Calculated properties

Q: What does r2SCAN give for RhPd2Sn4 (R-3m)?
A: The PDOS(EF) of rhodium 4d orbitals per eV per atom of Rh is 0.43, the PDOS(EF) of palladium 4d orbitals per eV per atom of Pd is 0.18, the PDOS(EF) of tin 5s orbitals per eV per atom of Sn is 0.057 and the PDOS(EF) of tin 5p orbitals per eV per atom of Sn is 0.30.

Q: What does r2SCAN give for Hf2Zn3Ga (No. 69)?
A: The PDOS(EF) of hafnium 5d orbitals per eV per atom of Hf is 0.86, the PDOS(EF) of zinc 3d orbitals per eV per atom of Zn is 0.017, the PDOS(EF) of gallium 4s orbitals per eV per atom of Ga is 0.005 and the PDOS(EF) of gallium 4p orbitals per eV per atom of Ga is 0.12.

Task: estimate the r2SCAN result for La3Ir2Si4 (No. 12).
Answer: PDOS(EF) of lanthanum 5d orbitals per eV per atom of La 0.77, PDOS(EF) of lanthanum 4f orbitals per eV per atom of La 0.078, PDOS(EF) of iridium 5d orbitals per eV per atom of Ir 0.46 and PDOS(EF) of silicon 3p orbitals per eV per atom of Si 0.38

Task: estimate the r2SCAN result for La2AuO4 (No. 64).
Answer: PDOS(EF) of lanthanum 5d orbitals per eV per atom of La 0.005, PDOS(EF) of lanthanum 4f orbitals per eV per atom of La 0.002, PDOS(EF) of gold 5d orbitals per eV per atom of Au 0.24 and PDOS(EF) of oxygen 2p orbitals per eV per atom of O 0.058

Task: estimate the r2SCAN+rVV10 result for Zr2Te (C2/m).
Answer: PDOS(EF) of zirconium 4d orbitals per eV per atom of Zr 0.74, PDOS(EF) of tellurium 5s orbitals per eV per atom of Te 0.007 and PDOS(EF) of tellurium 5p orbitals per eV per atom of Te 0.083

Task: estimate the r2SCAN result for Y2ZrRh2 (No. 71).
Answer: PDOS(EF) of yttrium 4d orbitals per eV per atom of Y 0.77, PDOS(EF) of zirconium 4d orbitals per eV per atom of Zr 1.39 and PDOS(EF) of rhodium 4d orbitals per eV per atom of Rh 0.40

Task: estimate the r2SCAN result for Au2CuAl (No. 8).
Answer: PDOS(EF) of gold 5d orbitals per eV per atom of Au 0.069, PDOS(EF) of copper 3d orbitals per eV per atom of Cu 0.091 and PDOS(EF) of aluminum 3p orbitals per eV per atom of Al 0.30

Q: What does r2SCAN give for ScMgAl4 (No. 216)?
A: The PDOS(EF) of scandium 3d orbitals per eV per atom of Sc is 1.31 and the PDOS(EF) of aluminum 3p orbitals per eV per atom of Al is 0.30.